Computed values

[r2SCAN with semicore states] a-In-Ga-O (cation ratio In:Ga = 2:1), In atom (bonded to 6 O at 2.07 to 2.23 Å), sample 8, generated by quenching, no defect introduced (remark: such values missed their lab check, which had only other elements; a learned potential made the glass): ¹¹⁵In quadrupolar coupling constant C_Q = 177 MHz
[LAK on r2SCAN geometries] a-In-Zn-O (cation ratio In:Zn = 1:2), In atom (bonded to 5 O; 3.21 Å from the defect) at interstitial H (charge -1; as a hydroxyl; nearest metals Zn at 2.3 Å, Zn at 2.4 Å, In at 2.8 Å, Zn at 3.0 Å and In at 3.0 Å) (remark: such values missed their lab check, which had only other elements; a learned potential made the glass; it may ionize in a larger cell; metals trap two of the electrons, and in HSE06 such forms are almost never as stable as charge +1): ¹¹⁵In quadrupolar coupling constant C_Q = 248 MHz
[HSE06 on r2SCAN geometries] amorphous InGaZnO_x (In/Ga/Zn molar ratio 2/1/2), In atom (with a share of the trapped electrons; neighbours O at 2.16, 2.22 and 2.25 Å; H at 2.29 Å; nearest metal Zn at 2.95 Å; 1.82 Å from the defect) at an O vacancy holding one H (charge -1; as H on metal; the missing O was bonded to 3 In and 1 Zn; nearest metals In at 1.8 Å, In at 2.2 Å, Zn at 2.2 Å, In at 2.3 Å and Zn at 3.7 Å) (remark: such values missed their lab check, which had only other elements; a learned potential made the glass; it may ionize in a larger cell; metals trap two of the electrons, and in HSE06 such forms are almost never as stable as charge +1): ¹¹⁵In quadrupolar coupling constant C_Q = -259 MHz, electric field gradient asymmetry parameter = 0.17
[LAK on r2SCAN geometries] amorphous In-Ga-Zn oxide (In:Ga:Zn = 1:3:2), In atom (bonded to 6 O; 3.98 Å from the defect) at an O vacancy with one H 3.6 Å away (charge -1; as H on metal; the missing O was bonded to 1 Ga and 3 Zn; the metals nearest to the vacant site are Zn at 1.2 Å, Ga at 1.6 Å, Zn at 2.4 Å, Ga at 3.0 Å and Ga at 3.5 Å) (remark: such values missed their lab check, which had only other elements; a learned potential made the glass; metals trap two of the electrons, and in HSE06 such forms are almost never as stable as charge +1): ¹¹⁵In quadrupolar coupling constant C_Q = -340 MHz
[HSE06 on r2SCAN geometries] a-In-Zn-O (cation ratio In:Zn = 2:1), In atom (bonded to 6 O; 3.72 Å from the defect) at interstitial H (charge -1; as H on metal; nearest metals Zn at 1.6 Å, Zn at 2.4 Å, In at 2.7 Å, In at 3.3 Å and In at 3.4 Å) (remark: such values missed their lab check, which had only other elements; a learned potential made the glass; usually not the lowest form at this charge): ¹¹⁵In quadrupolar coupling constant C_Q = -172 MHz
[r²SCAN] amorphous In-Ga-Zn oxide (In:Ga:Zn = 2:1:1), In atom (bonded to 6 O; 3.18 Å from the defect) at an O vacancy with one H 2.6 Å away (charge -1; as H on metal; the missing O was bonded to 1 In, 1 Ga and 2 Zn; the metals nearest to the vacant site are Ga at 1.6 Å, In at 1.7 Å, Zn at 2.2 Å, Zn at 2.3 Å and Zn at 3.6 Å) (remark: such values missed their lab check, which had only other elements; a learned potential made the glass; metals trap two of the electrons, and in HSE06 such forms are almost never as stable as charge +1): ¹¹⁵In quadrupolar coupling constant C_Q = -219 MHz, electric field gradient asymmetry parameter = 0.78
[r²SCAN] amorphous InGaZnO_x (In/Ga/Zn molar ratio 3/1/1), In atom (bonded to 6 O; 3.17 Å from the defect) at interstitial H (charge +1; as a hydroxyl; nearest metals Zn at 2.4 Å, Zn at 2.4 Å, In at 2.7 Å, In at 2.9 Å and Ga at 3.0 Å) (remark: such values missed their lab check, which had only other elements; a learned potential made the glass; the sign means little, as η is near 1): ¹¹⁵In quadrupolar coupling constant C_Q = -103 MHz, electric field gradient asymmetry parameter = 0.94
[r²SCAN] amorphous InGaZnO_x (In/Ga/Zn molar ratio 5/1/3), In atom (neighbours O at 2.12, 2.18, 2.21, 2.25 and 2.26 Å; H at 1.95 Å; nearest metal In at 3.10 Å; 1.95 Å from the defect) at an O vacancy holding one H (charge +1; as H on metal; the missing O was bonded to 4 In; nearest metals In at 2.0 Å, In at 2.0 Å, In at 2.3 Å, In at 3.6 Å and In at 3.6 Å) (remark: such values missed their lab check, which had only other elements; a learned potential made the glass): ¹¹⁵In quadrupolar coupling constant C_Q = 87 MHz, electric field gradient asymmetry parameter = 0.57
[r²SCAN] a-In-Ga-O (cation ratio In:Ga = 1:5), In atom (bonded to 5 O; 3.20 Å from the defect) at interstitial H (charge -1; as H on metal; nearest metals In at 1.8 Å, In at 2.0 Å, Ga at 2.8 Å, Ga at 2.8 Å and In at 3.2 Å) (remark: such values missed their lab check, which had only other elements; a learned potential made the glass; usually not the lowest form at this charge; includes a lasting rearrangement of the glass): ¹¹⁵In quadrupolar coupling constant C_Q = -264 MHz, electric field gradient asymmetry parameter = 0.47
[LAK on r2SCAN geometries] amorphous In-Zn oxide (In:Zn = 5:1), In atom (bonded to 5 O; to 6 O without the defect; 3.47 Å from the defect) at an O vacancy (charge +2; the missing O was bonded to 4 In; nearest metals In at 2.3 Å, In at 2.7 Å, In at 2.7 Å, In at 2.9 Å and In at 3.5 Å) (remark: such values missed their lab check, which had only other elements; a learned potential made the glass; includes a lasting rearrangement of the glass; the sign means little, as η is near 1): ¹¹⁵In quadrupolar coupling constant C_Q = 258 MHz
[HSE06 on r2SCAN geometries] amorphous InGaZnO_x (In/Ga/Zn molar ratio 4/1/1), In atom (bonded to 6 O; 2.65 Å from the defect) at interstitial H (charge -1; as H on metal; nearest metals In at 1.9 Å, In at 2.0 Å, In at 2.7 Å, In at 2.9 Å and In at 3.5 Å) (remark: such values missed their lab check, which had only other elements; a learned potential made the glass; usually not the lowest form at this charge): ¹¹⁵In quadrupolar coupling constant C_Q = 96 MHz
[r2SCAN with semicore states] amorphous InGaZnO_x (In/Ga/Zn molar ratio 2/3/1), In atom (bonded to 5 O at 2.05 to 2.52 Å), sample 8, generated by quenching, no defect introduced (remark: such values missed their lab check, which had only other elements; a learned potential made the glass): ¹¹⁵In quadrupolar coupling constant C_Q = 221 MHz
[r²SCAN] amorphous In-Ga-Zn oxide (In:Ga:Zn = 10:1:1), In atom (bonded to 5 O; 3.16 Å from the defect) at an O vacancy (charge +2; the missing O was bonded to 3 In; nearest metals In at 1.8 Å, In at 2.4 Å, In at 2.5 Å, In at 3.2 Å and In at 3.3 Å) (remark: such values missed their lab check, which had only other elements; a learned potential made the glass): ¹¹⁵In quadrupolar coupling constant C_Q = 290 MHz, electric field gradient asymmetry parameter = 0.67
[LAK on r2SCAN geometries] a-In-Ga-O (cation ratio In:Ga = 3:1), In atom (bonded to 5 O at 2.05 to 2.21 Å), sample 5, generated by quenching, no defect introduced (remark: such values missed their lab check, which had only other elements; a learned potential made the glass): ¹¹⁵In quadrupolar coupling constant C_Q = 112 MHz
[HSE06 on r2SCAN geometries] a-In-Zn-O (cation ratio In:Zn = 1:1), In atom (bonded to 5 O; to 6 O without the defect; 2.81 Å from the defect) at an O vacancy (charge +2; the missing O was bonded to 2 In and 2 Zn; nearest metals Zn at 2.1 Å, Zn at 2.2 Å, In at 2.3 Å, In at 2.8 Å and In at 3.3 Å) (remark: such values missed their lab check, which had only other elements; a learned potential made the glass): ¹¹⁵In quadrupolar coupling constant C_Q = 198 MHz
[r2SCAN with semicore states] amorphous In-Ga-Zn oxide (In:Ga:Zn = 2:1:3), In atom (bonded to 4 O at 2.08 to 2.12 Å), defect-free, quenched sample 5 (remark: such values missed their lab check, which had only other elements; a learned potential made the glass): ¹¹⁵In quadrupolar coupling constant C_Q = 211 MHz